aqueous [Cu(C3H2O4)(OH)]²⁻, T-shaped, singlet, ligand bound by 2 carboxyl O; ligand, in any protonation state: malonate by B3LYP-D4/C-PCM with no outer waters => shortest bond length from Cu to the ligand's carboxyl O 1.909 Å, longest bond length from Cu to the ligand's carboxyl O 2.553 Å, bond length from Cu to hydroxide 1.866 Å